We ran r²SCAN on KIrPtGe2 (space group I-4m2) and found that its formation energy is -0.46 eV/atom. When Rb4Ce3PaS8 (space group R-3m) is calculated with r²SCAN+rVV10, the formation energy is -2.01 eV/atom. When Sr2Pd4GeSi3 (space group P-4m2) is calculated with r²SCAN, the mean Bader charge (Sr) is 1.40 e, the mean Bader charge (Pd) is -0.86 e, the mean Bader charge (Ge) is 0.04 e and the mean Bader charge (Si) is 0.21 e. When C14H18BrClN2 (space group P-1) is calculated with r²SCAN+rVV10, the elastic constant (C45) is 1.5 GPa, the elastic constant (C46) is -1.7 GPa and the elastic constant (C56) is -2.1 GPa. We ran r²SCAN on PdCuP (space group F-43m) and found that its interband ε2 (0.5 eV) is 38, its interband ε2 (0.75 eV) is 9.6, its interband ε2 (1 eV) is 4.8, its interband ε2 (1.25 eV) is 2.6, its interband ε2 (1.5 eV) is 1.4 and its interband ε2 (2 eV) is 0.91. When La2Pt3Au4 (space group Fmmm) is calculated with r²SCAN, the formation energy is -0.84 eV/atom. We ran r²SCAN+rVV10 on Cs4InCl5 (space group I4) and found that its nearest neighbours (In–Cl) is 2.66 Å and its nearest neighbours (Cs–Cl) is 3.41 Å. When C3H5CdCl3N2 (space group C2/c) is calculated with r²SCAN+rVV10, the distance to the next valence band is 0.00 eV. We ran r²SCAN on Y2ON (space group C2/c) and found that its shear modulus is 114 GPa, its Young's modulus is 277 GPa, its Poisson ratio is 0.22, its density is 6.08 g/cm³, its hydrostatic bulk modulus is 165 GPa and its universal anisotropy index is 0.09. When Ca3MnN3 (space group Cmcm) is calculated with HSE06, the calculated least direct gap is 1.76 eV. When CsDyVBr6 (space group P312) is calculated with r²SCAN+U+rVV10, the effective density of valence states at 300 K is 1.2e+21 per cm³, the distance to the next valence band of its spin is 0.00 eV and the distance to the valence top of the other spin is 1.62 eV. We ran r²SCAN on Ca4As2N (space group I4/mmm) and found that its nearest neighbours (Ca–N) is 2.32 Å and its nearest neighbours (Ca–As) is 2.98 Å. When Ti2CrPtN (space group P4/mmm) is calculated with r²SCAN, the largest spin moment within a sphere is 2.30 μB. When Mg3Al4Ge2 (space group P-62m) is calculated with r²SCAN (remark: metallic, and in good metals electrons carry most of the heat), the bulk over shear modulus is 2.98, the longitudinal sound speed is 5.57 km/s, the transverse sound speed is 2.68 km/s, the mean sound speed is 3.01 km/s, the Debye temperature is 339 K and the minimum lattice thermal conductivity is 0.87 W/(m K). We ran r²SCAN+rVV10 shifted to the HSE06 gap on FrCuCm2S4 (space group Cmcm) and found that its refractive index at 589 nm (along a) is 2.72, its refractive index at 589 nm (along b) is 2.59 and its refractive index at 589 nm (along c) is 2.78. When MnSiB (space group P21/m) is calculated with r²SCAN, the field gradient Vzz (B) is -0.90 ×10²¹ V/m², the field gradient's asymmetry (B) is 0.63, the quadrupole coupling size (B) is 0.880 MHz and the highest NQR line (B) is 0.468 MHz. When Ba3Ag2Te4 (space group C2/m) is calculated with r²SCAN+rVV10, the nearest neighbours (Ag–Te) is 2.86 Å and the nearest neighbours (Ba–Te) is 3.38 Å. When Y3Ti3Rh9Si2 (space group P-62m) is calculated with r²SCAN, the resistivity times mean free path along worst axis is 99.1 ×10⁻¹⁶ Ω m². We ran HSE06 on SrRh2Si2 (space group Fddd) and found that its calculated band gap is 0.00 eV. When Y2NiPt4Ga3 (space group P-4m2) is calculated with r²SCAN, the reflectance (450 nm) is 49 %, the reflectance (550 nm) is 57 %, the reflectance (633 nm) is 60 % and the reflectance (650 nm) is 60 %. We ran r²SCAN on Pt3Zn2Ga (space group P-3m1) and found that its electrons per atom (filled shells, Pt 5d) is 9.2, its band centre from the Fermi level (filled shells, Pt 5d) is -3.73 eV, its electrons per atom (filled shells, Zn 3d) is 10, its band centre from the Fermi level (filled shells, Zn 3d) is -7.75 eV, its electrons per atom (filled shells, Ga 4s) is 1.2 and its band centre from the Fermi level (filled shells, Ga 4s) is -8.19 eV. When Nd(NO3)3·6H2O (space group P-1) is calculated with r²SCAN+rVV10, the nearest neighbours (H–O) is 0.97 Å, the nearest neighbours (N–O) is 1.22 Å and the nearest neighbours (Nd–O) is 2.41 Å. We ran r²SCAN on MnCu4In (space group F-43m) and found that its net magnetic moment is 0.70 μB/atom. We ran r²SCAN+rVV10 on trigonal Ge2Sb2Te5 and found that its mean Bader charge (Ge) is 0.44 e, its mean Bader charge (Sb) is 0.59 e and its mean Bader charge (Te) is -0.41 e. We ran r²SCAN+rVV10 on KScGeS4 (space group P21/m) and found that its electron density of states mass is 1.9 m_e, its effective density of conduction states at 300 K is 6.4e+19 per cm³, its distance to the next conduction band is 0.29 eV, its hole mass is 1.2 m_e, its hole density of states mass is 4.5 m_e and its effective density of valence states at 300 K is 2.4e+20 per cm³. We ran r²SCAN on PdRh2Te4 (space group C2/m) (remark: metallic, and in good metals electrons carry most of the heat) and found that its bulk over shear modulus is 2.60, its longitudinal sound speed is 3.77 km/s, its transverse sound speed is 1.90 km/s, its mean sound speed is 2.13 km/s, its Debye temperature is 223 K and its minimum lattice thermal conductivity is 0.52 W/(m K). We ran r²SCAN+rVV10 on C19H10O3 (space group P-1) and found that its mean electron effective mass is 8.50 m_e. When Ga5Al3 (space group C2/m) is calculated with r²SCAN, the permittivity at 633 nm (ε1) is -64 and the permittivity at 633 nm (ε2) is 18. We ran r²SCAN+rVV10 on Ca2LaN (space group P4/nmm) and found that its volume is 28.9 Å³/atom. When Ni2MnFe3(PO4)6 (space group R3) is calculated with r²SCAN+U, the states at the Fermi level per eV per atom of its element (Ni 3d) is 0.077, the states at the Fermi level per eV per atom of its element (Mn 3d) is 0.029, the states at the Fermi level per eV per atom of its element (Fe 3d) is 0.26, the states at the Fermi level per eV per atom of its element (P 3p) is 0.003 and the states at the Fermi level per eV per atom of its element (O 2p) is 0.31. We ran r²SCAN on LiPaCS (space group R-3m) and found that its electron mass (in the ab plane) is 2.2 m_e and its electron mass (along c) is 1.2 m_e. We ran r²SCAN on BaMgAu2Al (space group I-4m2) (remark: metallic, and in good metals electrons carry most of the heat) and found that its bulk over shear modulus is 3.44, its longitudinal sound speed is 3.03 km/s, its transverse sound speed is 1.39 km/s, its mean sound speed is 1.57 km/s, its Debye temperature is 161 K and its minimum lattice thermal conductivity is 0.39 W/(m K).